Calculated properties

Task: estimate the r²SCAN result for In on Ga's site next to interstitial Be in wurtzite GaN (space group P63mc) (charge +2, atom: N with 1 Be at 1.63 Å, 3 Ga at 2.02 to 2.03 Å and 1 In at 2.21 Å, 1.6 Å from the defect).
Answer: ground-state Bader charge of N -1.84 e and defect-induced change in the Bader charge on nitrogen -0.23 e

Q: What does r²SCAN give for a Zn atom (with a share of the trapped electrons; neighbours O at 2.00, 2.09 and 2.14 Å; nearest metal Zn at 2.47 Å; 1.85 Å from the defect) at an O vacancy holding one H (charge -1; as H on metal; the missing O was bonded to 1 In and 3 Zn; nearest metals Zn at 1.5 Å, Zn at 1.9 Å, In at 2.2 Å, Zn at 2.7 Å and Zn at 2.9 Å) in amorphous In-Zn oxide (In:Zn = 1:3) (remark: a learned potential made the glass; it may ionize in a larger cell; metals trap two of the electrons, and in HSE06 such forms are almost never as stable as charge +1)?
A: The increase in s-electron count within the atomic sphere relative to the same atom without the defect is 0.07.

Q: What does HSE06 give for a Ge dangling bond (backed by two Si and one Ge) with added OH near the interface of SiO2 on relaxed Si0.75Ge0.25(001) (0.9 Å into the Si0.75Ge0.25 from interface 1) (remark: one site in one model; shallow levels aren't counted; a lower structure may be missing)?
A: The stable charge state for EF from EV to EC in Si₀.₇₅Ge₀.₂₅ is 0.00 e.

Task: estimate the rev-vdW-DF2 result for an ordered monolayer of the phosphonic acid C4H11O3P (R-PO(OH)2 → RPO3H* + ½ H2, R = butyl) on clean Pd(111) single-crystal surface (5.09 molecules per nm², 1 per cell) (remark: r2SCAN+rVV10's magnetism here may be an artefact).
Answer: number of gauche defects in the chains 0 per cell, average number of bonds between adsorbate and surface, Nb 2 per molecule and average length of the bonds between the molecule's oxygen and surface palladium 2.14 Å

Task: estimate the transition-state theory on HSE06-D3(BJ)//r2SCAN+rVV10 with a ωB97M-V cluster correction result for the etch step (*N)2(*NH)SiF + HF(g) + HF(g) → (*N)(*NH)SiF2 + *NH + HF(g) (HF breaking the Si-N back bond (to *N), with a second HF as the proton's relay) on (0001) surface of β-Si₃N₄ terminated by OH (6.0 nm⁻²) and NH (6.0 nm⁻²) (1.50 nm² cell) (remark: r2SCAN+rVV10 missed its lab check on barriers; the surface is metastable, as it has a lower form).
Answer: log10 of the forward rate constant (s⁻¹) at 25 °C, starting from the adsorbed reactant -9.9, log10 of the forward rate constant (s⁻¹) at 250 °C, starting from the adsorbed reactant -0.6 and log10 of the forward rate constant (s⁻¹) at 600 °C, starting from the adsorbed reactant 4.3

Q: What does r2SCAN+rVV10 give for a top Ti atom (originally bonded to 5 O) carrying 1 OiPr (the surface has 1 H on its O atoms) on clean (110) facet of rutile-structured TiO₂ (1.15 nm² cell) (remark: sensitive to the slab's thickness)?
A: The QTAIM charge of the Ti atom is 2.34 e, the sum of the Bader charges of the ligands is -0.43 e, the outward movement of the Ti atom is 0.47 Å, the d_min(Ti–surface) is 1.97 Å and the residual coordination number of the Ti atom to the surface is 5.

Q: What does r2SCAN+rVV10 give for the ligand transfer F* + Hhfac → hfac* + HF, which hands hfac to a top Sn atom (originally bonded to 5 O and 1 F) on fluorinated rutile SnO₂(110) slab with 9.3 surface F per nm² (1.29 nm² cell) (remark: not checked against measurements; sensitive to the slab's thickness)?
A: The adsorption energy of the reactant in the initial state, negative when bound is -0.70 eV, the energy of the adsorbed product state with respect to the separated reactants is 0.00 eV and the reaction energy ΔE = E(separated products) − E(separated reactants), lowest-energy surface structure found is 0.27 eV.

Q: What does PBEsol ΔSCF on r2SCAN+rVV10 geometries give for a C atom (in C4H10N; bonded to 3 H and C; one of 2 alike) of reacted SiH2(NEt2)2 (split into C4H12NSi (on O) and C4H10N (on Si)) on dried amorphous SiO2, with strained, exposed Si and 1.4 free OH per nm² (coverage 0.69 per nm²) (remark: not checked against measurements; one small patch, and a learned potential made the glass; the surface is metastable, as it has a lower form; other products may be lower)?
A: The core-level C 1s binding-energy shift relative to C bonded to 3 H and C in gaseous SiH2(NEt2)2 is -0.02 eV.

Task: estimate the transition-state theory with Eckart tunneling on ωB97M-V//ωB97X-D3(BJ) result for the insertion channel of the gas-phase SiHCl + SiHCl₃ reaction leading to SiHCl₂SiHCl₂ (remark: this method missed its lab check on rates; may be far slower at low pressure).
Answer: log10 of the reaction efficiency k/k_coll at 100 °C in the high-pressure limit -6.9, log10 of the reaction efficiency k/k_coll at 200 °C in the high-pressure limit -6.6, log10 of the reaction efficiency k/k_coll at 300 °C in the high-pressure limit -6.3 and log10 of the reaction efficiency k/k_coll at 400 °C in the high-pressure limit -6.1

Q: What does r²SCAN give for an interstitial H atom near the interface of HfO₂ with GaN(0001) (3.9 Å into the amorphous HfO2 from interface 1, the Ga face, (0001), of GaN against HfO2, bonded to 1 O at charge +1, bonded to 3 Hf at charge -1) (remark: one site in one model; shallow levels aren't counted; includes a wider rearrangement of the stack)?
A: The stable charge state for EF from EV to EC in GaN is 1 e.

Task: estimate the r2SCAN+rVV10 result for an SnS-type monolayer of PbSnSe2 (Sn and Se above, Pb and Se below) (uniform polarization reversal at fixed lattice, s is the path length over all atoms) (remark: not checked against measurements).
Answer: polar metal displacement u_armchair at s = 0.52 Å -0.16 Å, polar metal displacement u_armchair at s = 0.58 Å -0.20 Å and polar metal displacement u_armchair at s = 0.63 Å -0.22 Å

Q: What does r²SCAN give for an O atom (bonded to 2 In and 1 Ga; 4.00 Å from the defect) at an O vacancy (charge 0; the missing O was bonded to 3 Ga; nearest metals Ga at 2.2 Å, Ga at 2.3 Å, Ga at 2.3 Å, Zn at 2.8 Å and Ga at 3.1 Å) in amorphous oxide with a metal composition of In:Ga:Zn = 1:4:1 (remark: not checked against measurements; a learned potential made the glass; includes a lasting rearrangement of the glass; with the core hole its sign may differ)?
A: The initial-state ΔBE(O 1s) vs. the O mean in the defect-free film is -0.01 eV and the change in the atom's initial-state O 1s binding energy on introducing the defect is 0.14 eV.

Q: What does HISS give for an interstitial H atom near the interface of Al₂O₃ with Al₀.₂₅Ga₀.₇₅N(0001) (4.6 Å into the amorphous Al2O3 from interface 2, the N face, (000-1), of Al0.25Ga0.75N against Al2O3, bonded to 1 O at charge +1, bonded to 2 Al at charge -1) (remark: one site in one model; shallow levels aren't counted; its depth differs with its charge)?
A: The stable charge state q at EF = EV (Al₀.₂₅Ga₀.₇₅N) is 1 e and the q (EF at Al₀.₂₅Ga₀.₇₅N CBM) is -1 e.

Task: estimate the HSE06 result for H interstitial near the amorphous Al₂O₃/amorphous SiO₂ interface (4.3 Å into the amorphous SiO2 from interface 2, bonded to 1 O at charge +1, bonded to 1 Si at charge -1) (remark: one site in one model; shallow levels aren't counted; its depth differs with its charge).
Answer: thermodynamically stable charge state with EF at the valence band maximum of amorphous Al₂O₃ 1 e and stable charge state with the Fermi level at the conduction band minimum of a-Al₂O₃ -1 e

Task: estimate the HSE06 ΔSCF on r2SCAN+rVV10 geometries result for a surface O atom (bonded to Hf, and to W of the adsorbate; 1.1 Å below the adsorbate-free surface's top heavy atom) beside intact adsorbed WCl6 on amorphous HfO₂ with 6.7 OH groups/nm² (coverage 0.84 per nm²) (remark: its lab check passed, but had no case like this; one small patch, and a learned potential made the glass; at best metastable, as a reacted form is lower; a bond of the surface opens).
Answer: O 1s core ionization energy (relative to the vacuum level of the surface with no adsorbate, calibrated using one experimental peak) 535.53 eV and XPS chemical shift of O 1s from the substrate component 1.18 eV

Q: What does HSE06 give for interstitial As in ZrSiO4 (space group I41/amd) (with the pure elements as reservoirs) (remark: a lower state may be missing; an unsure finite-size correction; not checked against measurements)?
A: The formation energy at the VBM for charge state +5 is -6.95 eV.